DFT results

At the DFT (PBEsol) level, the (1 1 0) face of CsCl-type ErZn (thickness t = 9.9 Å) (remark: doubtful: the run may have ended in a false, metastable or unconverged electronic or spin state) shows a vacuum work function of 3.35 eV.
According to r2SCAN+SOC, the (1 0 0) face of Ag4Al3 (space group Immm, no. 71) (thickness t = 4.6 Å) has a vacuum work function of 4.38 eV.
At the DFT (PBEsol) level, the (100) surface of Sr2Sc2Bi2S (space group I4/mmm) (9.7 Å film) shows a vacuum work function of 2.88 eV.
According to DFT (r2SCAN), the (1 1 0) face of NbPdZn2 (space group P4/mmm, no. 123) (thickness t = 4.1 Å) has a vacuum work function of 4.37 eV.
At the HISS level, a film, in (0001) orientation, of Ta2Nb5 (~13 Å thick ({111} of the parent cubic lattice)) shows a vacuum work function of 3.86 eV.
At the HISS level, the (1 1 0) face of TaIrZn2 (space group F-43m, no. 216) (thickness t = 8.7 Å) shows a vacuum work function of 4.64 eV.
At the hybrid DFT (HSE06) level, the (10-10) face of LaAg3Zn2 (space group P63/mmc, no. 194) (thickness t = 3.9 Å) shows a vacuum work function of 3.75 eV.
According to DFT (PBEsol), the (1 0 1) face of Ti4NbGe3 (space group I4/mcm, no. 140) (thickness t = 6.8 Å) has a vacuum work function of 3.83 eV.
According to BLYP, the (100) surface of Zr2WGe2 (space group P4/mbm) (13.6 Å film) has a vacuum work function of 3.62 eV.
At the DFT (PBEsol) level, the (100) surface of LuZnSn2 (space group P4/nmm) (6.4 Å film) shows a vacuum work function of 4.31 eV.
According to rev-vdW-DF2, the (1 0 1) face of Fe3Pt2Pd (space group P4/mmm, no. 123) (thickness t = 10.4 Å) has a vacuum work function of 4.85 eV.
According to DFT (PBEsol), the (11-20) surface of PtBi2Se (space group R-3m) (7.9 Å film) has a vacuum work function of 4.36 eV.
According to DFT (r2SCAN), the (100) surface of YScTe (space group P4/nmm) (6.3 Å film) has a vacuum work function of 3.36 eV.
According to vdW-DF-cx, a film, in (100) orientation, of Hf2Si (about 10 Å thick, with niobium in place of the outermost hafnium) has a vacuum work function of 3.37 eV.
At the DFT (r2SCAN) level, the (11-20) face of MnFe2Co (space group P-6m2, no. 187) (thickness t = 7.3 Å) (remark: doubtful) shows a vacuum work function of 3.94 eV.
According to AM05, the (101) surface of RhPtCu4 (space group P4/mmm) (10.5 Å film) has a vacuum work function of 4.55 eV.